Computed values

Al–F group in place of an Al–O• dangling bond near the interface of amorphous Al2O3 on monolayer WSe2, d_int = 1.2 Å (in a-Al2O3, from interface #2) by HISS (remark: one site in one model; shallow levels aren't counted; includes a wider rearrangement of the stack) -> energetically favoured defect charge q throughout the energy gap of single-layer WSe2 0.00 e
non-crystalline In-Ga oxide of metal composition In:Ga = 1:5, O atom (neighbours Ga at 1.88 Å (which has 4 O), Ga at 2.08 Å (6 O), In at 2.25 Å (6 O), In at 2.40 Å (6 O)), non-defective cell, melt-quench realization 2, spectrum broadened by 1 eV, photon energies calibrated using the experimental ZnO peak by r²SCAN with a full core hole (remark: such values missed their lab check; a learned potential made the glass) -> oxygen K-edge XAS onset (0.25 Mb cross-section threshold) 532.19 eV, O K-edge XAS centroid (528–548 eV) 538.37 eV, O K-edge XAS peak position (1st of 4 peaks) 533.9 eV, O K-edge absorption peak energy (2nd of 4 peaks) 536.3 eV, energy of the 3rd of 4 peaks in the O K-edge XAS spectrum 538.3 eV, E_peak (O K-edge XAS, peak 4 of 4) 541.0 eV
monoclinic InAl7N8 (Cm), Pt dopant on an In site, atomically ordered alloy by HSE06 -> r_min(Pt–N), charge state q = -1 2.06 Å, platinum displacement from the lattice site in the -1 charge state 0.31 Å, r_min(Pt–N), charge state q = -2 2.05 Å, platinum displacement from the lattice site in the -2 charge state 0.49 Å, r_min(Pt–N), charge state q = -3 2.07 Å, platinum displacement from the lattice site in the -3 charge state 0.57 Å
BN (P63mc), wurtzite structure, in shear on (0001) along [2-1-10], other stresses relaxed by r2SCAN -> τ_true at shear strain γ = 21% 63.2 GPa, τ_true at shear strain γ = 24.5% 69.6 GPa, τ_true at shear strain γ = 28% 73.6 GPa, τ_true at shear strain γ = 28.4% 73.6 GPa
tetragonal rutile SnO2, Zn dopant on a Sn site, charge +1, spin 3/2, about Cs symmetry, nucleus: O with 2 Sn at 2.18 to 2.19 Å and 1 Zn at 2.28 Å, 2.88 Å from the atom with the most spin by HSE06 (remark: a lower, rearranged state exists) -> Np↑ − Np↓ in the atom's PAW sphere 0.736 electrons
α-Al2O3 (R-3c), Mg dopant on an Al site adjacent to an Y dopant on an Al site, charge +2, spin 3/2, about C1 symmetry, nucleus: O with 3 Al at 1.89 to 2.14 Å, with the most spin by r²SCAN on HSE06 geometries -> e²qQ/h for ¹⁷O -9.96 MHz, ∫(ρ↑ − ρ↓) dV over the atom's Voronoi cell 0.633 electrons
reaction Me-amd* → CH3NC(CH3)NCH2* + H* on Ru(10-15) precovered with 17.7 Si per nm², 1.35 nm² cell, Me-amd: N,N'-dimethylacetamidinate by harmonic transition-state theory on RPBE//rev-vdW-DF2 (remark: an adsorbed state may be short-lived; the surface itself rearranges; the layer rearranges into a lower form than its reference; the layer is metastable; a lower path, on which other bonds change too, may exist) -> log10 of the reverse rate constant in s⁻¹ at 300 °C, per site at unit coverages -5.1
SiH3 adsorbed on Cl-precovered Ir(111) with 7.8 Cl atoms per nm², in-plane cell area 1.03 nm² by rev-vdW-DF2 (remark: a bond is so stretched that an adsorbate may be little more than its pieces; the layer rearranges into a higher form than its reference, and a lower one may exist; an adsorbed state may be short-lived; the search may have missed a lower arrangement of the layer) -> shortest Si-Ir distance (adsorbate Si, surface Ir) 2.30 Å, shortest H-Ir distance (adsorbate H, surface Ir) 1.63 Å, length of the longest Si-H bond within the adsorbed species 1.86 Å